DFT results

| Compound | Symmetry | Theory | Remark | Result |
|---|---|---|---|---|
| Al2Ga2SbBi3 | Pm | MACE-MPA-0 (machine-learned potential) | doubtful: it relaxed to a cell whose proportions differ from the given one's by over 8%; without LO-TO splitting | maximum zone-center phonon frequency (no LO-TO splitting) 230 cm-1 |
| tetragonal strontium titanium bismuth oxide (Sr2TiBiO6) | P4/mmm, No. 123 | PBEsol | - | density of electronic states g(E) within roughly 0.2 eV on either side of the Fermi level 0.093 states/eV per atom |